Calculated properties

When the solution-phase reaction Br2 + GeH2(GeH3)2 → GeH3Br + GeH2Br(GeH3) (solvent: water) (in pure water, 1 M undissociated molecules, continuum solvation only) is calculated with ωB97M-V/SMD//B3LYP-D4 (remark: checked against only a few measurements), the Gibbs energy of reaction at 25 °C is -241.0 kJ/mol and the electronic energy of reaction is -239.8 kJ/mol. We ran PBE0-D3(BJ)/SMD//B3LYP-D4 on the aqueous reaction Si(CH3)2(OSiH3)(CH=CH2) + H2O → Si(OH)(CH3)2(CH=CH2) + SiH3(OH) (undissociated molecules at 1 mol/L in pure water, no explicit solvent) (remark: checked against only a few measurements) and found that its Gibbs energy of reaction at 25 °C is 9.3 kJ/mol. We ran LC-ωPBE-D3(BJ)/SMD//B3LYP-D4 on the solution-phase reaction H2O + Hf(OH)3(NH2) → NH3 + Hf(OH)4 (solvent: water) (in pure water, 1 M undissociated molecules, continuum solvation only) (remark: checked against only a few measurements) and found that its Gibbs energy of reaction at 25 °C is -71.9 kJ/mol. When the aqueous reaction HCl + SnF3(OSi(OH)3) → Si(OH)4 + SnF3Cl (undissociated molecules at 1 mol/L in pure water, no explicit solvent) is calculated with DLPNO-CCSD(T)/CBS//B3LYP-D4 plus ωB97M-V/SMD solvation (remark: checked against only a few measurements), the Gibbs energy of reaction at 25 °C is -50.8 kJ/mol. When the aqueous reaction H2O + GeF(OH)2(GeH3) → GeH4 + GeF(OH)3 (undissociated molecules at 1 mol/L in pure water, no explicit solvent) is calculated with LC-ωPBE-D3(BJ)/SMD//B3LYP-D4 (remark: checked against only a few measurements), the Gibbs energy of reaction at 25 °C is -0.4 kJ/mol. When the solution-phase reaction SiHF2(SiH3) + S(O)2(OH)(OOH) → H2SO4 + SiF2(OH)(SiH3) (solvent: water) (in pure water, 1 M undissociated molecules, continuum solvation only) is calculated with ωB97M-V/C-PCM//B3LYP-D4 (remark: checked against only a few measurements), the Gibbs energy of reaction at 25 °C is -474.1 kJ/mol. We ran LC-ωPBE-D3(BJ)/SMD//B3LYP-D4 on the solution-phase reaction HCl + Zn(OH)(SeH)(H2O)2 → ZnCl(OH)(H2O)2 + SeH2 (solvent: water) (in pure water, 1 M undissociated molecules, continuum solvation only) (remark: checked against only a few measurements) and found that its Gibbs energy of reaction at 25 °C is -39.9 kJ/mol. We ran LC-ωPBE-D3(BJ)/SMD//B3LYP-D4 on the solution-phase reaction CH3C(O)OOH + SiH3(NH2) → CH3COOH + SiH2(OH)(NH2) (solvent: water) (in pure water, 1 M undissociated molecules, continuum solvation only) (remark: checked against only a few measurements) and found that its Gibbs energy of reaction at 25 °C is -444.0 kJ/mol. We ran ωB97M-V/SMD//B3LYP-D4 on the aqueous reaction HF + Si(NH2)(SiH3)2(NHSiH3) → SiH3(NH2) + SiF(NH2)(SiH3)2 (undissociated molecules at 1 mol/L in pure water, no explicit solvent) (remark: checked against only a few measurements; the continuum hydrates HF too weakly) and found that its Gibbs energy of reaction at 25 °C is -75.0 kJ/mol and its electronic energy of reaction is -66.9 kJ/mol. When the aqueous reaction CH3COOH + SiF3(N(SiH3)2) → SiF3(OC(O)(CH3)) + SiH3(NHSiH3) (undissociated molecules at 1 mol/L in pure water, no explicit solvent) is calculated with LC-ωPBE-D3(BJ)/SMD//B3LYP-D4 (remark: checked against only a few measurements), the Gibbs energy of reaction at 25 °C is 8.2 kJ/mol. We ran LC-ωPBE-D3(BJ)/SMD//B3LYP-D4 on the solution-phase reaction Si(OH)2(CH3)2 + H2O → CH4 + Si(OH)3(CH3) (solvent: water) (in pure water, 1 M undissociated molecules, continuum solvation only) (remark: checked against only a few measurements) and found that its Gibbs energy of reaction at 25 °C is -100.0 kJ/mol. We ran PBE0-D3(BJ)/SMD//B3LYP-D4 on SiF2(CH3)(OSiH3) + H3PO4 = SiF2(CH3)(OP(O)(OH)2) + SiH3(OH) (aqueous, forward reaction) (in pure water, 1 M undissociated molecules, continuum solvation only) (remark: checked against only a few measurements) and found that its Gibbs energy of reaction at 25 °C is 17.2 kJ/mol. When SiF(NH2)2(N(SiH3)2) + H2O2 → SiF(NH2)2(OOH) + SiH3(NHSiH3) (in water) (in pure water, 1 M undissociated molecules, continuum solvation only) is calculated with ωB97M-V/SMD//B3LYP-D4 (remark: checked against only a few measurements), the Gibbs energy of reaction at 25 °C is -18.4 kJ/mol and the electronic energy of reaction is -10.2 kJ/mol. When the solution-phase reaction H2O2 + Si(OH)(NHSiH3)3 → SiH3(NH2) + Si(OH)(OOH)(NHSiH3)2 (solvent: water) (in pure water, 1 M undissociated molecules, continuum solvation only) is calculated with r2SCAN-D4/SMD//B3LYP-D4 (remark: checked against only a few measurements), the Gibbs energy of reaction at 25 °C is -22.4 kJ/mol. We ran r2SCAN-D4/SMD//B3LYP-D4 on the solution-phase reaction CH3C(O)OOH + SiH2(NH2)2 → CH3COOH + SiH(OH)(NH2)2 (solvent: water) (in pure water, 1 M undissociated molecules, continuum solvation only) (remark: checked against only a few measurements) and found that its Gibbs energy of reaction at 25 °C is -438.0 kJ/mol. We ran ωB97M-V/C-PCM//B3LYP-D4 on the solution-phase reaction HBr + AlCl2(PH2)(H2O) → PH3 + AlBrCl2(H2O) (solvent: water) (in pure water, 1 M undissociated molecules, continuum solvation only) (remark: checked against only a few measurements) and found that its Gibbs energy of reaction at 25 °C is -114.1 kJ/mol. We ran PBE0-D3(BJ)/SMD//B3LYP-D4 on the aqueous reaction CH3C(O)OOH + H16GeSi9 (SMILES [SiH2]1[SiH]2[SiH2][SiH]3[SiH2][SiH]1[SiH2][SiH]([SiH2]2)[GeH2]3) → CH3COOH + H16GeOSi9 (SMILES [O]1[GeH2][SiH]2[SiH2][SiH]3[SiH2][SiH]1[SiH2][SiH]([SiH2]3)[SiH2]2) (undissociated molecules at 1 mol/L in pure water, no explicit solvent) (remark: checked against only a few measurements) and found that its Gibbs energy of reaction at 25 °C is -372.4 kJ/mol. We ran r2SCAN-D4/SMD//B3LYP-D4 on the solution-phase reaction SiF3(SiH2PH2) + H2O2 → SiF3(OSiH2PH2) + H2O (solvent: water) (in pure water, 1 M undissociated molecules, continuum solvation only) (remark: checked against only a few measurements) and found that its Gibbs energy of reaction at 25 °C is -528.7 kJ/mol. When the solution-phase reaction HF + HfF3(NH2) → NH3 + HfF4 (solvent: water) (in pure water, 1 M undissociated molecules, continuum solvation only) is calculated with ωB97M-V/SMD//B3LYP-D4 (remark: checked against only a few measurements; the continuum hydrates HF too weakly), the Gibbs energy of reaction at 25 °C is -113.7 kJ/mol and the electronic energy of reaction is -117.7 kJ/mol. When the aqueous reaction H3PO4 + Sc(OH)2(NHScCl2(H2O))(H2O) → ScCl2(OP(O)(OH)2)(H2O) + Sc(OH)2(NH2)(H2O) (in pure water, 1 M undissociated molecules, continuum solvation only) is calculated with PBE0-D3(BJ)/SMD//B3LYP-D4 (remark: checked against only a few measurements), the Gibbs energy of reaction at 25 °C is -72.2 kJ/mol. We ran ωB97M-V/C-PCM//B3LYP-D4 on the solution-phase reaction H2O2 + SiH3(OH) → H2O + SiH2(OH)2 (solvent: water) (in pure water, 1 M undissociated molecules, continuum solvation only) (remark: checked against only a few measurements) and found that its Gibbs energy of reaction at 25 °C is -439.1 kJ/mol. When the aqueous reaction H2O + H16GeO2Si9 (SMILES [OH][Ge]1([OH])[SiH]2[SiH2][SiH]3[SiH2][SiH]([SiH2]2)[SiH2][SiH]1[SiH2]3) → H18GeO3Si9 (SMILES [OH][Ge]([OH])([OH])[SiH]1[SiH2][SiH]2[SiH2][SiH2][SiH2][SiH]([SiH2]2)[SiH2]1) (in pure water, 1 M undissociated molecules, continuum solvation only) is calculated with LC-ωPBE-D3(BJ)/SMD//B3LYP-D4 (remark: checked against only a few measurements), the Gibbs energy of reaction at 25 °C is 10.4 kJ/mol. When the solution-phase reaction S(O)2(OH)(OOH) + SiF(OH)2(CH2SiH3) → H2SO4 + SiF(OH)2(OCH2SiH3) (solvent: water) (in pure water, 1 M undissociated molecules, continuum solvation only) is calculated with ωB97M-V/SMD//B3LYP-D4 (remark: checked against only a few measurements), the Gibbs energy of reaction at 25 °C is -321.3 kJ/mol and the electronic energy of reaction is -328.7 kJ/mol. When the aqueous reaction H2O + H12OSi6 (SMILES O[SiH]1[SiH2][SiH2][SiH2][SiH2][SiH2]1) → SiH(OH)2(SiH2SiH2SiH2SiH2SiH3) (in pure water, 1 M undissociated molecules, continuum solvation only) is calculated with ωB97M-V/C-PCM//B3LYP-D4 (remark: checked against only a few measurements), the Gibbs energy of reaction at 25 °C is -76.7 kJ/mol.